[r2SCAN+rVV10] superlattice of alternating (100) layers of anatase TiO2 and GeO2, period of 1 + 1 cation planes, relaxed to zero stress (remark: not checked against measurements): energy relative to 0.5 anatase TiO2 + 0.5 rutile GeO2 = 183.1 meV per formula unit